crystal; symmetry; system; functional; remark; result
PdPtNi2Ge2; P4mm; Ga_Ge (next to 4 Ni, 1 Pd and 4 Pt), 1/8 substitution; DFT-r2SCAN; -; substitution energy E_sub -0.40 eV
FrTlCl3; Fm-3m; (110) surface, 11.7 Å film; DFT-HSE06; -; surface formation energy 0.12 J/m²
Ba2YOsO6; Fm-3m; Hf substituting for Y, 1 in 4; DFT-r2SCAN; not the ground state; "theoretical max. energy gap near EF 0.262 eV; theoretical occupied-unoccupied gap 0.000 eV"
V4InC2As; P-6m2; (11-20) surface, 6.0 Å film; DFT-PBEsol; -; D(E) averaged from about 0.2 eV below to about 0.2 eV above EF 0.935 states/eV per atom
Ge5Si7; P2; Al_Ge (site 1 of 3), 1/10 substitution; DFT-PBEsol; -; substitution energy E_sub 0.70 eV
Rb2LiVS4(010) surface; Fddd; 13.0 Å slab; DFT-HSE06; -; theoretical lowest direct band-gap energy E_dir 2.292 eV
Ta4V3C7; R-3m; P_C (site 4 of 4), doped with 14.3% phosphorus; DFT-HSE06; -; D(E) averaged from about 0.4 eV below to about 0.4 eV above EF 0.364 states/eV per atom
Ti6BP2; P-62m; -; PET-OMat-S (machine-learned potential); -; V/N 14.1 Å³ per atom
MgRuNiGa; F-43m; -; r2SCAN+rVV10; -; formation energy per atom -0.26 eV/atom
Nb6CP2; C2/m; -; DFT-PBEsol; -; theoretical band gap 0.00 eV
Rb3Te2Se; P3; -; revTPSS; -; electron effective mass 0.28 mₑ
Ag2MnCr2S6; C2/m; -; DFT-r2SCAN; -; largest atomic spin magnetic moment 3.219 Bohr magnetons